monoclinic hafnium dioxide (space group P2_1/c, no. 14), lanthanum–niobium complex (La_Hf–Nb_Hf), charge +1, spin 1/2, about C1 symmetry, nucleus: Hf with 7 O at 2.03 to 2.28 Å, 2.21 Å from the atom with the most spin by PBEsol on HSE06 geometries (remark: the isotropic part lacks core polarization) -> ¹⁷⁷Hf Fermi contact hyperfine interaction -0.40 MHz, dipolar ¹⁷⁷Hf hyperfine coupling constant T (A∥ = a_iso + 2T) 3.01 MHz